Simulation summary

Na₂H₄NiSe₂O₁₀ (P-1, #2), (100)-plane biaxial strain: -1%
functional: DFT (PBE)
remark: doubtful: the differences between the cells may be largely numerical noise or rounding
directional harmonic mean hole mass ⟨1/mh*⟩⁻¹: 7.180 m_0

Al2PAs (P3m1)
functional: GFN1-xTB (tight binding)
lowest optical-branch frequency at the BZ center (negative for an imaginary mode): 67.32 1/cm

Al6N3AsP2 (P31m)
functional: DFT (PBE)
remark: doubtful: it includes the strain energy of another functional's geometry
E_form: -0.6 eV per atom

Hf4CN3 (C2/m), started as C2/m (form 1)
functional: DFT (r2SCAN)
V/N: 12 Å3/atom